Computed values

* beta-Si3N4 (No. 176), Ta_i defect, charge -2, spin 1/2, about C1 symmetry, nucleus: N with 3 Si at 1.70 to 1.82 Å, 3.25 Å from the atom with the most spin: r²SCAN on HSE06 geometries (remark: a lower, rearranged state exists; in a test radical the isotropic part was over 25% off the all-electron value) a_iso(¹⁴N) 5.53 MHz, ¹⁴N anisotropic hyperfine constant b (A∥ = a + 2b) 0.97 MHz